Ti4Zr2CoRh5 (space group I4/mmm) by PBEsol -> density of states within about 0.4 eV of the Fermi level 0.881 states/eV per atom, spin polarisation near the Fermi level 4.99 %, largest spin moment on one atom 0.584 μB, energy of mixing from Ti2ZrCo3 and Ti2ZrRh3 in the P4/mmm structure 1.737 meV/atom
A15 V3Sn (space group Pm-3n), Ti substituting for V, 1 in 24 by HSE06 -> density of states within about 0.4 eV of the Fermi level 0.879 states/eV per atom